First-principles data

According to r²SCAN, a free-standing (111) nanofilm (thickness 2.84 nm) of Al2 Sc1 (#227) (slab of 25 atomic planes cleaved to leave Al 1.64 Å above the underlying Sc plane on each face, conduction along [10-1] at 300 K) (remark: not checked against measurements) has a ballistic conductance divided by width (Gb/W) of 15.6 G₀/nm, a ballistic conductance normalised to cross-sectional area of 0.427 ×10¹⁵ S/m², a ratio of ballistic conductance per cross-sectional area to that of the bulk of 0.784 and a conductivity normalised by its bulk value at the same constant τ of 0.632.
According to r²SCAN, a free-standing (11-20) nanofilm (thickness 1.43 nm) of Al3 Cu2 (#164) (7-layer slab at 300 K, current in the [1-100] direction) (remark: not checked against measurements) has a G_ball/W (ΔEF = -0.2 eV) of 10.5 G₀/nm, a G_ball/W (ΔEF = -0.1 eV) of 9.42 G₀/nm, a G_ball/W (ΔEF = +0.1 eV) of 8.72 G₀/nm and a G_ball/W (ΔEF = +0.2 eV) of 8.78 G₀/nm.
According to PBEsol on rescaled r2SCAN geometries, a free-standing (111) nanofilm (thickness 0.43 nm) of Al1 Rh1 (#221) (5 atomic layers, Al-terminated on both sides, T = 300 K, transport along [1-21]) (remark: not checked against measurements) has a ballistic conductance divided by width (Gb/W) of 3.33 G₀/nm, a ballistic conductance normalised to cross-sectional area of 0.601 ×10¹⁵ S/m², a ratio of ballistic conductance per cross-sectional area to that of the bulk of 1.38 and a conductivity normalised by its bulk value at the same constant τ of 0.819.
At the RPBE on rescaled r2SCAN geometries level, a free-standing (0001) nanofilm (thickness 5.1 nm) of Ti (#194) (22-layer slab at 300 K, current in the [11-20] direction) (remark: not checked against measurements; functionals differ widely on its moments) shows a ballistic conductance divided by width (Gb/W) of 40.1 G₀/nm, a ballistic conductance normalised to cross-sectional area of 0.603 ×10¹⁵ S/m², a ratio of ballistic conductance per cross-sectional area to that of the bulk of 0.972, a conductivity normalised by its bulk value at the same constant τ of 0.887 and a percentage of ballistic conductance from the spin channel that dominates transport of 50 %.
At the r²SCAN level, a free-standing (110) nanofilm (thickness 1.3 nm) of Al3 Sc1 (#221) (9 atomic layers, Al-terminated on both sides, ordered F adlayer of 4.2 atoms/nm² on the top surface, T = 300 K, transport along [001]) (remark: not checked against measurements) shows a ballistic conductance divided by width (Gb/W) of 9.44 G₀/nm, a ballistic conductance normalised to cross-sectional area of 0.563 ×10¹⁵ S/m², a ratio of ballistic conductance per cross-sectional area to that of the bulk of 0.969, a conductivity normalised by its bulk value at the same constant τ of 0.674 and a ballistic conductance normalized to the clean-film value in the same crystallographic direction of 0.912.
At the RPBE on rescaled r2SCAN geometries level, a free-standing (110) nanofilm (thickness 0.7 nm) of Nb (#229) (3 layers of atoms, upper face decorated with ordered nitrogen adatoms (6.4 nm⁻²), J ∥ [1-1-1], T = 300 K) (remark: not checked against measurements) shows a ballistic conductance divided by width (Gb/W) of 8.76 G₀/nm, a ballistic conductance normalised to cross-sectional area of 0.958 ×10¹⁵ S/m², a ratio of ballistic conductance per cross-sectional area to that of the bulk of 0.522, a conductivity normalised by its bulk value at the same constant τ of 0.348 and a ballistic conductance normalized to the clean-film value in the same crystallographic direction of 0.672.
According to PBEsol + non-self-consistent spin-orbit coupling on rescaled r2SCAN geometries, a free-standing 0.39 nm thick (0001) film of Al3Ir (P63/mmc) (3 atomic layers, both faces Al-terminated and cut 1.32 Å above the next Al/Ir layer, 300 K, current along [1-100]) (remark: not checked against measurements; run without spin, though it may be magnetic) has a ballistic conductance divided by width (Gb/W) of 3.63 G₀/nm, a ballistic conductance normalised to cross-sectional area of 0.727 ×10¹⁵ S/m², a ratio of ballistic conductance per cross-sectional area to that of the bulk of 2.79 and a conductivity normalised by its bulk value at the same constant τ of 1.51.
At the r²SCAN level, a free-standing (0001) nanofilm (thickness 0.65 nm) of Os (#194) (3 layers of atoms, upper face decorated with ordered oxygen adatoms (7.7 nm⁻²), J ∥ [11-20], T = 300 K) (remark: not checked against measurements) shows a G_ball/W (ΔEF = -0.2 eV) of 7.42 G₀/nm, a G_ball/W (ΔEF = -0.1 eV) of 7.48 G₀/nm, a G_ball/W (ΔEF = +0.1 eV) of 7.85 G₀/nm and a G_ball/W (ΔEF = +0.2 eV) of 7.03 G₀/nm.